At the ωB97M-V//ωB97X-D3(BJ) level, the gas-phase dissociative electron attachment e⁻ + SiCl2(OiPr) → SiCl(OiPr)⁻ + Cl (remark: not checked against measurements) shows a thermochemical onset at 0 K of 2.24 eV.